Calculated properties

LAK on r2SCAN geometries predicts that an O atom (bonded to 1 In, 1 Ga and 1 Zn; to 1 In and 2 Ga without the defect; 3.98 Å from the defect) at an O vacancy (charge +2; the missing O was bonded to 1 Ga and 2 Zn; nearest metals Zn at 2.2 Å, Ga at 2.5 Å, Zn at 2.8 Å, Ga at 3.1 Å and Ga at 3.5 Å) in amorphous form of InGaZnO4 (remark: such values missed their lab check; a learned potential made the glass) has a C_Q (e²qQ/h) of ¹⁷O of 4.84 MHz.